DFT results

1. TiPtNiZn [I-4m2], neutral Pt vacancy, 32-atom cell: AM05 (remark: doubtful: the average over energy may be far from the value at the Fermi level itself, and can even change the other way) density of states N(E) averaged over approximately EF ± 0.4 eV 0.607 states/eV per atom
2. Ta2Pd9Te [P4/mmm], Nb at the Ta position (NbTa), 1 out of 4: r2SCAN+D3(BJ) substitution energy E_sub 0.21 eV
3. Hf2Ga2Al [Fdd2], neutral antisite Al on the Hf sublattice (AlHf), 30 atoms per supercell: AM05 density of states N(E) averaged over approximately EF ± 0.4 eV 0.460 states/eV per atom
4. Ta5Pd [P-1]: DFT (r2SCAN) Debye characteristic temperature from elastic data 270.9 K
5. tetragonal AgTaO3: GW (G0W0@r2SCAN) theoretical bandgap 3.33 eV
6. In2GaAl3As6 [P1], Si at the Ga position (SiGa), 1 out of 4: PET-MAD-S 1.6 (machine-learned potential) substitution energy E_sub 0.82 eV
7. Ni2PbPtO6 [R3], Nb at the Pb position (NbPb), 1 out of 4: hybrid DFT (HSE06) total magnetization of the cell 0.003 μ_B, largest single-site spin moment (m_max) 1.701 μ_B
8. OsBiSe [P21/c], (010) facet, 6.4-Å-thick slab: DFT (PBEsol) valence band maximum below the vacuum level 4.55 eV
9. V4C2PS [P-6m2], neutral V vacancy (site 1 of 2), 32-atom cell: DFT (r2SCAN) mean radial shift ⟨Δr⟩ of the defect's first neighbours (negative if inward) -0.004 Å, maximum host-atom displacement Δr_max 0.071 Å
10. Y2AuP2O [C2/m], Cl at the O position (ClO), 1 out of 6: hybrid DFT (HSE06) density of states N(E) averaged over approximately EF ± 0.4 eV 0.133 states/eV per atom
11. CsClF6 [R-3m], (11-20) facet, 5.7-Å-thick slab: PBEsol+D3 valence band maximum below the vacuum level 7.55 eV
12. Ta2PtPd4 [C2/m], (100) facet, 8.9-Å-thick slab: DFT (r2SCAN) vacuum work function 4.49 eV
13. PtTiNb2S8 [P3m1], neutral O in an interstitial position (O_i), 36-atom supercell, elemental reference states: DFT (PBEsol) (remark: doubtful: it includes the strain energy of another functional's geometry) energy of formation -0.45 eV
14. LaRhPF [P4/nmm], (100) facet, 3.9-Å-thick slab: PBEsol+DMFT theoretical bandgap 0.00 eV
15. Ag4TeSeS6 [P1]: TPSS (remark: doubtful) direction-averaged hole mass mh (harmonic mean) 1.123 m₀
16. Pd3AgCu2 [P4/mmm], neutral Ag vacancy, 24-atom cell: rev-vdW-DF2 (remark: doubtful) density of states N(E) averaged over approximately EF ± 0.4 eV 1.208 states/eV per atom